DFT results

transition-state theory on ωB97M-V//r2SCAN+rVV10 run on amorphous HfO2 with 6.7 OH/nm², reaction O-H* + HfCl4 → O-HfCl3* + HCl at a full inhibitor layer of methanethiol (bound by MeSH + OH* → CH3S* + H2O; 3.3 per nm²), 1.19 nm² cell, gas at 10 Pa (remark: not checked against measurements; one patch of a glass that a learned potential made; with estimated vibrations) finished: log10 of the net rate per site in s⁻¹ at 150 °C, ignoring competing reactions = 4.2, log10 of the net rate per site in s⁻¹ at 250 °C, ignoring competing reactions = 4.1, log10 of the net rate per site in s⁻¹ at 350 °C, ignoring competing reactions = 4.1
transition-state theory on ωB97M-V//r2SCAN+rVV10 run on amorphous SiO2 with 4.1 OH/nm², reaction O-H* + Mn(iPr-amd)2 → O-Mn(iPr-amd)* + HiPr-amd (Mn(iPr-amd)2 = bis(N,N'-diisopropylacetamidinato)manganese), 1.45 nm² cell, gas at 10 Pa (remark: r2SCAN+rVV10 missed its lab check on sticking probabilities; an upper limit; no saddle was found; one patch of a glass that a learned potential made; the slab has a lower form) finished: log10 of the net rate per site in s⁻¹ at 150 °C, ignoring competing reactions = 4.1, log10 of the net rate per site in s⁻¹ at 250 °C, ignoring competing reactions = 4.1, log10 of the net rate per site in s⁻¹ at 350 °C, ignoring competing reactions = 4.1, log10 of the net rate per site in s⁻¹ at 450 °C, ignoring competing reactions = 4.0
transition-state theory on r2SCAN+rVV10 run on bare W(110), reaction Mo(NtBu)2(NMe2)2 → Mo(NtBu)2(NMe2)* + NMe2* (Mo(NtBu)2(NMe2)2 = bis(tert-butylimido)bis(dimethylamido)molybdenum) at a full inhibitor layer of butanethiol (bound by BuSH → C4H9S* + ½ H2; 6.1 per nm²), 1.48 nm² cell, gas at 10 Pa (remark: not checked against measurements; a surface atom is drawn up, over an unknown barrier; from a constrained structure, not a true saddle; the final products' energy is unknown; with estimated vibrations) finished: log10 of the net rate per site in s⁻¹ at 150 °C, ignoring competing reactions = -107.1, log10 of the net rate per site in s⁻¹ at 250 °C, ignoring competing reactions = -87.9, log10 of the net rate per site in s⁻¹ at 350 °C, ignoring competing reactions = -74.9
transition-state theory on rev-vdW-DF2//r2SCAN+rVV10 run on bare TiN(100), reaction HfCl4 → HfCl3* + Cl* at a full inhibitor layer of pyridine (bound by pyridine → C5H4N* + ½ H2; 4.5 per nm²), 1.78 nm² cell, gas at 10 Pa (remark: not checked against measurements; from a constrained structure, not a true saddle; other bonds change too; the inhibitors move aside, over an unknown barrier; the product can fall back, so it assumes a further step that takes 1 s; the top may be a constrained point on the way into the layer; the top may be too high; with estimated vibrations) finished: log10 of the net rate per site in s⁻¹ at 150 °C, ignoring competing reactions = -19.9